First-principles data

DFT-PBEsol predicts that diffusion of the pair of substitutional Si and a vacancy on Ti sites along the Σ3 (111)[1-10] symmetric tilt grain boundary in rock-salt TiN (remark: not checked against measurements) has an E_segr vs the same defect in bulk TiN (<0 = bound) of 0.07 eV.